amorphous In-Zn oxide (In:Zn = 5:1), O atom (bonded to 3 In and 1 Zn; to 5 In without the defect; 2.31 Å from the defect) at an O vacancy (charge +2; the missing O was bonded to 3 In and 1 Zn; nearest metals Zn at 1.3 Å, In at 2.3 Å, In at 2.4 Å, In at 2.9 Å and Zn at 3.2 Å) by r2SCAN meta-GGA (remark: not checked against measurements; a learned potential made the glass; includes a lasting rearrangement of the glass; without the cell's charged background, about 0.2 eV higher per unit of positive charge; with the core hole its sign may differ) => initial-state O 1s binding-energy shift (relative to its element's mean in the defect-free film) 0.43 eV, initial-state O 1s binding-energy shift (relative to the same atom without the defect) 0.11 eV
a-GaZnO (Ga:Zn = 1:1), O atom (bonded to 2 Ga and 1 Zn; 3.50 Å from the defect) at an O vacancy (charge +2; the missing O was bonded to 1 Ga and 3 Zn; nearest metals Ga at 2.1 Å, Zn at 2.2 Å, Zn at 2.3 Å, Zn at 2.4 Å and Zn at 3.7 Å) by r2SCAN meta-GGA (remark: not checked against measurements; a learned potential made the glass; without the cell's charged background, about 0.2 eV higher per unit of positive charge; with the core hole its sign may differ) => initial-state O 1s binding-energy shift (relative to its element's mean in the defect-free film) 0.28 eV, initial-state O 1s binding-energy shift (relative to the same atom without the defect) 0.10 eV
a-InZnO (In:Zn = 1:2), O atom (neighbours Zn at 1.97 Å (which has 4 O), In at 2.07 Å (5 O), Zn at 2.10 Å (5 O), Zn at 2.41 Å (4 O); 2.37 Å from the defect) at an O vacancy (charge +2; the missing O was bonded to 2 In and 2 Zn; nearest metals Zn at 2.3 Å, Zn at 2.3 Å, In at 2.7 Å, In at 3.0 Å and Zn at 3.0 Å) by r2SCAN meta-GGA (remark: not checked against measurements; a learned potential made the glass; without the cell's charged background, about 0.2 eV higher per unit of positive charge; with the core hole its sign may differ) => initial-state O 1s binding-energy shift (relative to its element's mean in the defect-free film) 0.44 eV, initial-state O 1s binding-energy shift (relative to the same atom without the defect) 0.75 eV
amorphous mixed oxide of indium, gallium and zinc in the atomic proportions 1:4:1, O atom (bonded to 2 In and 2 Ga; 2.65 Å from the defect) at an O vacancy with one H 3.1 Å away (charge -1; as H on metal; the missing O was bonded to 3 Ga; the metals nearest to the vacant site are Ga at 1.6 Å, Ga at 2.3 Å, Ga at 2.6 Å, Ga at 3.0 Å and Zn at 3.2 Å) by r2SCAN meta-GGA (remark: not checked against measurements; a learned potential made the glass; it may ionize in a larger cell; metals trap two of the electrons, and in HSE06 such forms are almost never as stable as charge +1; includes a lasting rearrangement of the glass; without the cell's charged background, about 0.2 eV higher per unit of positive charge; with the core hole its sign may differ) => initial-state O 1s binding-energy shift (relative to its element's mean in the defect-free film) 0.20 eV, initial-state O 1s binding-energy shift (relative to the same atom without the defect) -0.27 eV
InGaZnO4 in the amorphous phase, O atom (bonded to 1 In, 1 Ga and 1 Zn; 2.95 Å from the defect) at an O vacancy holding one H (charge -1; as H on metal; the missing O was bonded to 2 Ga and 1 Zn; nearest metals Ga at 1.5 Å, Ga at 1.5 Å, Zn at 2.0 Å, Zn at 3.8 Å and In at 3.8 Å) by r2SCAN meta-GGA (remark: not checked against measurements; a learned potential made the glass; metals trap two of the electrons, and in HSE06 such forms are almost never as stable as charge +1; without the cell's charged background, about 0.2 eV higher per unit of positive charge; with the core hole its sign may differ) => initial-state O 1s binding-energy shift (relative to its element's mean in the defect-free film) -0.32 eV, initial-state O 1s binding-energy shift (relative to the same atom without the defect) -0.14 eV
amorphous In-Ga oxide (In:Ga = 1:5), O atom (bonded to 1 In and 2 Ga; 3.26 Å from the defect) at an O vacancy holding two H (charge +2; as one H on metal and a hydroxyl; the missing O was bonded to 1 In and 2 Ga; nearest metals Ga at 1.8 Å, Ga at 1.9 Å, In at 2.5 Å, Ga at 3.2 Å and Ga at 3.6 Å) by r2SCAN meta-GGA (remark: not checked against measurements; a learned potential made the glass; without the cell's charged background, about 0.2 eV higher per unit of positive charge; with the core hole its sign may differ) => initial-state O 1s binding-energy shift (relative to its element's mean in the defect-free film) 0.13 eV, initial-state O 1s binding-energy shift (relative to the same atom without the defect) 0.06 eV
a-InGaO (In:Ga = 1:2), O atom (bonded to 2 In and 1 Ga; 2.47 Å from the defect) at an O vacancy (charge +2; the missing O was bonded to 2 In and 1 Ga; nearest metals In at 2.2 Å, In at 2.3 Å, Ga at 2.8 Å, Ga at 3.3 Å and Ga at 3.5 Å) by r2SCAN meta-GGA (remark: not checked against measurements; a learned potential made the glass; includes a lasting rearrangement of the glass; without the cell's charged background, about 0.2 eV higher per unit of positive charge; with the core hole its sign may differ) => initial-state O 1s binding-energy shift (relative to its element's mean in the defect-free film) 0.41 eV, initial-state O 1s binding-energy shift (relative to the same atom without the defect) 0.92 eV
a-InGaO (In:Ga = 2:1), O atom (bonded to 2 In and 1 Ga; 2.66 Å from the defect) at interstitial H (charge -1; as H on metal; nearest metals Ga at 1.6 Å, In at 2.5 Å, In at 2.8 Å, In at 3.0 Å and Ga at 3.2 Å) by r2SCAN meta-GGA (remark: not checked against measurements; a learned potential made the glass; usually not the lowest form at this charge; without the cell's charged background, about 0.2 eV higher per unit of positive charge; with the core hole its sign may differ) => initial-state O 1s binding-energy shift (relative to its element's mean in the defect-free film) -0.18 eV, initial-state O 1s binding-energy shift (relative to the same atom without the defect) -0.22 eV